Simulation summary

formula; space group; case; method; electron affinity [eV]; experimental value
Sb2S3 (antimony trisulfide); R-3m, no. 166; two-dimensional (2D) nanosheet, 1 monolayer; PBE+D3(BJ); 5.06; -
rock-salt AgCl; Fm-3m; (001) surface, 10.9 Å film; LDA; 4.88; AgCl (Fm-3m): electron affinity = 3 eV